DFT results

Formula; Space group; Case; Theory; Remark; Result
Pb2ZrTiO6; Cm; Sb substituting for Zr, 1 in 4; GAM; doubtful: it includes the strain energy of another functional's geometry; substitution energy E_sub 6.21 eV
Hf2Zr2SnSe10; P-3m1; neutral Zr vacancy, 45-atom cell; rev-vdW-DF2; doubtful: the moment doesn't fit the electron count, so bands are partly filled on this k-mesh; theoretical electronic gap between occupied and empty levels 0.000 eV